Q: What does LDA give for the sodium lithium cadmium iodide NaLiCdI4 (P2/m, #10) (remark: doubtful: it includes the strain energy of another functional's geometry)?
A: The excess enthalpy over a mechanical mixture of Cmmm Na2CdI4 and Cmmm Li2CdI4 is -1.333 meV/atom.